Simulation summary

According to G0W0@ωB97X-D3(BJ)//ωB97X-D3(BJ), gaseous SiMe(NH2)2 (name: diamido(methyl)silicon) (remark: not checked against measurements) has a binding energy of occupied level 7 (counted from the highest, with levels of like energy grouped) of 12.2 eV, a binding energy of occupied level 8 (counted from the highest, with levels of like energy grouped) of 13.7 eV, a binding energy of occupied level 9 (counted from the highest, with levels of like energy grouped) of 14.1 eV, a binding energy of occupied level 10 (counted from the highest, with levels of like energy grouped) of 14.5 eV, a binding energy of occupied level 11 (counted from the highest, with levels of like energy grouped) of 16.6 eV and a binding energy of occupied level 12 (counted from the highest, with levels of like energy grouped) of 16.8 eV.
At the r²SCAN level, a Zn atom (neighbours O at 1.97, 1.99 and 2.02 Å; H at 1.66 Å; nearest metal Zn at 3.02 Å; 1.66 Å from the defect) at an O vacancy holding one H (charge -1; as H on metal; the missing O was bonded to 2 In and 2 Zn; nearest metals In at 1.7 Å, Zn at 1.9 Å, In at 2.1 Å, Zn at 2.4 Å and Ga at 3.4 Å) in a-InGaZnO4 (cooling rate 3 K/ps) (remark: such values missed their lab check; a learned potential made the glass; it may ionize in a larger cell; metals trap two of the electrons, and in HSE06 such forms are almost never as stable as charge +1) shows a quadrupole coupling C_Q of ⁶⁷Zn of 14.1 MHz and a field-gradient asymmetry η of 0.27.